Simulation summary

With r²SCAN + T-matrix and Boltzmann transport, we obtain for a N-on-O substitution in zinc oxide (charge +1, 2 unpaired electrons, no free-carrier scattering, 1e20 defects/cm³) (remark: this method missed its lab check on dopants that give free carriers; the defect's scattering is probably a little low; leaves out scattering by the defect's spin or reorientation; the longest shear waves are probably too slow; sensitive to a small gap between the defect's levels) a mean defect-induced phonon scattering rate at 0.5 THz of 0.18 ns⁻¹ and a mean defect-induced phonon scattering rate at 1 THz of 1.9 ns⁻¹.